Computed values

r²SCAN run on FeCuAl(100) slab (P4/nmm), 4.4 Å film finished: computed bandgap = 0.00 eV
HSE06 run on LaZrPd2Sb2, thin film exposing the (11-20) face, about 9 Å thick (on the ordered crystal's own axes) finished: N(E) within ~0.2 eV of EF = 0.499 states/eV per atom
PBEsol run on Hf3Ta3ZrV2 (R3) finished: formation energy = 0.13 eV per atom
PBEsol run on AgTlI2(101) slab (I4/mcm), 11.1 Å film finished: conduction band minimum below the vacuum level = 3.79 eV
r2SCAN-L run on Cu11Sb3 (Pm), V_Sb^{0} (site 1 of 3), 28-atom cell, Cu-rich (remark: doubtful: it includes the strain energy of another functional's geometry) finished: energy of formation = 1.26 eV
r²SCAN run on Ag3AsSe4(100) slab (Pmn21), 15.9 Å film finished: conduction band minimum below the vacuum level = 4.46 eV
HSE06 run on Al5P3As2(010) slab (Cm), 3.9 Å film finished: γ_surf = 0.72 J/m²
r2SCAN+SOC run on Ta2NbSiC4 (P3m1) finished: N(E) within ~0.4 eV of EF = 0.377 states/eV per atom